intermetallic Nb6V in C2/m, no. 12 was studied in r2SCAN meta-GGA, where its mean distance from the V site to its 8 nearest neighbours equals 2.779 Å.